According to r2SCAN+rVV10, AgCsB2Se4 in Ima2, #46 has a volume of 29 Å³/atom. According to r2SCAN+U+rVV10, Cs2MnBr4 in Pnma has a largest atomic moment of 4.38 μB, a magnetisation of 0.00 T and a lead of parallel spins over the best other order of -1 meV per magnetic atom. At the r2SCAN+rVV10 level, Cs3AuPb4 in P-4m2 shows a calculated band gap of 0.1 eV. At the r2SCANh level, WScCl6 in Fm-3m, #225 shows a magnetic moment of 0.0 μB/atom. According to r2SCAN+rVV10, Rb2LiVI6 in C2/m has a volume of 37 Å³/atom. At the r2SCAN+rVV10 level, CrCu3I4Br2 in P1, #1 shows a density of 5.52 g/cm³, an energy above competing phases of 82 meV/atom and a cohesive energy of 2.90 eV/atom. According to r2SCAN meta-GGA, BeAg5F4 in P4/n, #85 has a calculated band gap of 0.0 eV. At the r2SCAN meta-GGA level, Rb5LuO8 in I-4, #82 shows a magnetic moment of 0.0 μB/atom. At the r2SCAN+U level, V2NaSiO6 in C2, #5 shows a magnetic moment of 0.3 μB/atom. According to r2SCAN+U, Ca2Hg2FeO5 in C2/m has a density of 6.53 g/cm³ and an energy above competing phases of 34 meV/atom. According to r2SCAN meta-GGA, K7Ni4S2F7 in Cmmm has a calculated band gap of 0.0 eV. At the r2SCAN+U level, MoWCl6 in C2, #5 shows a calculated least direct gap of 3.73 eV. According to r2SCAN+U, AlNiKF6 in Imma, #74 has a density of 3.25 g/cm³ and an energy above competing phases of 6 meV/atom. At the r2SCAN+U level, Mn2BeO4 in P21/c, #14 shows a density of 4.54 g/cm³ and an energy above competing phases of 25 meV/atom. According to r2SCAN meta-GGA, Zn2MnSr2As2O2 in I4/mmm, #139 has a volume of 18 Å³/atom. According to r2SCANh, Cu4B12S7 in I41, #80 has a calculated band gap of 1.9 eV. At the HSE06 hybrid DFT level, GaPb2Cl7 in Pmn21, #31 shows a calculated least direct gap of 4.89 eV. At the r2SCAN meta-GGA level, ZrRb2Br6 in Fm-3m, #225 shows a volume of 35 Å³/atom. According to r2SCAN+rVV10, BaP4 in I-4m2 has a density of 3.28 g/cm³, an energy above competing phases of 96 meV/atom and a cohesive energy of 3.88 eV/atom. According to r2SCAN meta-GGA, lithium tetrafluoroaurate (LiAuF4) in I4/mcm, #140 has a density of 6.32 g/cm³, an energy above competing phases of 50 meV/atom and a cohesive energy of 3.29 eV/atom. At the r2SCAN+rVV10 level, Tl2F3 in P21/c, #14 shows a density of 7.91 g/cm³ and a cohesive energy of 3.45 eV/atom. According to DFT (PBE), Au4V in I4/m, #87 has a volume of 17 Å³/atom. At the DFT (PBE) level, NiCuCl3 in Cmcm, #63 shows a magnetic moment of 0.0 μB/atom. According to r2SCAN meta-GGA, Sm4Mg13Ni4Cd3 in Immm has a volume of 21 Å³/atom. At the r2SCAN meta-GGA level, Ag2CsP4 in I4/mmm, #139 shows a calculated band gap of 0.0 eV. At the r2SCAN+U level, Cr2NiSiO6 in P-1, #2 shows a formation energy of -2.3 eV/atom. According to DFT (PBE), Cr2NaKF6 in P21, #4 has a density of 3.13 g/cm³, an energy above competing phases of 144 meV/atom and a cohesive energy of 4.16 eV/atom. At the DFT (PBE) level, Fe3TaB2 in P6/mmm, #191 shows a bulk modulus of 278 GPa. At the r2SCAN meta-GGA level, AuCsS in Cmcm, #63 (treated as non-magnetic) shows a volume of 34 Å³/atom. According to HSE06 hybrid DFT, Hg2LiCsS3 in R3m, #160 has a calculated least direct gap of 1.39 eV. At the r2SCAN meta-GGA level, (NH4)2NaFeF6 in Fm-3m shows a volume of 9 Å³/atom. According to an optimally tuned hybrid (PBE-based), ilmenite sodium antimonate in R-3, #148 has a tuned share of exact exchange at short range of 25.5 % and a spread of the Wannier function that it's tuned on of 0.89 Å².